Computed values

1. non-crystalline In–Ga–Zn oxide with [In]:[Ga]:[Zn] = 2:1:1, O atom (neighbours Ga at 1.83 Å (which has 4 O), Ga at 1.91 Å (5 O), In at 2.07 Å (6 O)), undefected host, quenched structure no. 6, broadening width 1 eV, energies corrected to reproduce the experimental peak in ZnO: r2SCAN with a full core hole (remark: not checked against measurements; a learned potential made the glass) σ$_{peak}$ (O K-edge absorption, 1st of 3 peaks) 1.51 Mb, absolute height of the 2nd of 3 peaks in the oxygen K-edge absorption spectrum 0.66 Mb, photoabsorption cross-section σ at the 3rd of 3 O K-edge peaks 0.70 Mb
2. otherwise H-covered Si(110), loss peak (mostly the Si-H stretch of SiH bonded to three Si) in the infrared difference spectrum (after less before, reacting groups only, field normal to the surface, 20 cm-1 line width) of the step GeCl4(g) → GeCl3* + Cl* (at two bonded surface atoms (bare Si and bare Si)), 1.3 nm² cell: r2SCAN+rVV10 (remark: the product may have lower forms) vibrational frequency in the harmonic approximation 2143 1/cm
3. amorphous Ga-Zn-O with Ga:Zn = 2:1, O atom (bonded to 2 Ga and 1 Zn; 3.97 Å from the defect) at an O vacancy with one H 2.5 Å away (charge -1; as H on metal; the missing O was bonded to 2 Ga and 2 Zn; the metals nearest to the vacant site are Zn at 1.6 Å, Ga at 2.1 Å, Ga at 2.2 Å, Zn at 2.4 Å and Ga at 3.6 Å): HSE06 on r2SCAN geometries (remark: such values missed their lab check; a learned potential made the glass; metals trap two of the electrons) nuclear quadrupole coupling constant C_Q of ¹⁷O -4.57 MHz
4. additional Cl atom in a-Ti$_{42}$C$_{17}$N$_{41}$, in one cell, at the highest saddle of the easiest endless path, with nearby atoms C 1.89, Ti 2.39, Ti 2.48, Ti 2.63, Ti 2.98, Ti 3.04 Å away: DFT (r2SCAN) (remark: a learned potential made the glass; no mode is imaginary here, as the unstable one also moves the host) vibration frequency of the softest of the three chlorine modes in a static host 210 1/cm, Cl local vibrational mode (LVM) frequency (middle of three, fixed host) 264 1/cm, wavenumber of the highest of three localised chlorine modes in a rigid host 314 1/cm
5. pristine W(110), surface W atom (bonded to 10 W, and to Ti of the adsorbate; level with the adsorbate-free surface's top heavy atom; one of 2 alike) beside the adsorbed product of the step TiCl2* → TiCl* + Cl* (earlier: TiCl4 dissociates at its bond to Cl, then the fragment gives Cl to the face), coverage = 0.88/nm2: r2SCAN+rVV10 (remark: the product may have lower forms) shortest W–W bond length 2.68 Å, maximum W–W bond length 3.21 Å, d(W–Ti_ads) 2.58 Å
6. pristine Cu(100), ordered monolayer of the carboxylic acid C13H10O2 (R-COOH → RCOO* + ½ H2, R = biphenyl-4-yl), molecular coverage 5.26 nm⁻², 2 per periodic cell: optB88-vdW on rev-vdW-DF2 geometries (remark: not checked against measurements) reaction energy per molecule relative to the uncoated surface and gas-phase molecules (negative = favorable) -1.91 eV
7. bixbyite In$_2$O$_3$ (Ia$\bar{3}$), nearest-neighbor Vac$_{\mathrm{In}}$–Zn$_{\mathrm{In}}$ pair, In sites with 6 O ligands, mean bond length 2.18 Å, and 6 O ligands, mean bond length 2.19 Å, net spin moment 3 μB when the charge is +1 and 2 μB when it is 0: HISS (remark: the same atoms are lower as another defect; the spin is unsure; the host also self-traps holes; such values missed their lab check) vertical transition energy for radiative hole capture, initial charge state 0 0.11 eV, E$_{abs}$ for hole photoemission to the valence band from q = +1 (vertical) 2.55 eV
8. pristine (101) facet of anatase TiO$_2$, Cl atom (bonded to Cl) of intact adsorbed Cl2, coverage = 0.86/nm2: PBEsol ΔSCF on r2SCAN+rVV10 geometries (remark: not checked against measurements; less sure, as electrons probably drifted into a level that the hole pulls down) Cl 2p3/2 core-level shift with respect to Cl bound to another Cl in gaseous Cl$_2$ -1.55 eV
9. Ga$_2$O$_3$ in the amorphous phase, Ga atom (neighbours O at 1.85, 1.87, 2.00 and 2.30 Å; H at 1.58 Å; nearest metal Ga at 3.00 Å; 1.58 Å from the defect) at an O vacancy holding two H (charge 0; as two H on metals; the missing O was bonded to 3 Ga; nearest metals Ga at 1.8 Å, Ga at 1.9 Å, Ga at 2.0 Å, Ga at 2.8 Å and Ga at 3.2 Å): DFT (r2SCAN) (remark: not checked against measurements; a learned potential made the glass; with the core hole its sign may differ) Ga 1s BE shift (initial state only) vs. mean Ga BE of the defect-free film 0.00 eV, initial-state contribution to the Ga 1s binding energy shift, referenced to the same atom with no defect present 0.06 eV
10. β-Si$_3$N$_4$(0001) (NH$_2$: 6.0 nm⁻², NH: 6.0 nm⁻²), band of the symmetric N-H stretch of weakly hydrogen-bonded NH2 bonded to Hf and Si (2 modes per cell) at the reacting site after the step N-H* + N-Hf(NH2)3* → (N)2Hf(NH2)2* + NH3 (earlier: HfCl4 binds at N-H and loses Cl as HCl, then NH3 replaces the grafted group's Cl with NH2, releasing HCl (three times)), in-plane cell area of 1.5 nm²: r2SCAN+rVV10 (remark: such values missed their lab check in r2SCAN+rVV10; the product may have lower forms) harmonic wavenumber of the lowest mode in the band 3415 1/cm, ν̃_harm of the band's highest-wavenumber component 3431 1/cm
11. cristobalite-like GeSe$_2$ (I$\bar{4}$2d), Au$_{\mathrm{i}}$ center: r2SCAN+rVV10 (remark: a lower state may be missing) no. of unpaired electrons for defect charge +1 0.0, no. of unpaired electrons for defect charge 0 1
12. pristine RuO$_2$(110), ordered monolayer of the thiol C8H18S (R-SH → RS* + H*, R = octyl, H* on a surface anion), molecular coverage 2.55 nm⁻², 1 per periodic cell: optB88-vdW on rev-vdW-DF2 geometries (remark: not checked against measurements; r2SCAN+rVV10's magnetism here may be an artefact; without spin, though the layer may be magnetic) reaction energy per molecule relative to the uncoated surface and gas-phase molecules (negative = favorable) -3.21 eV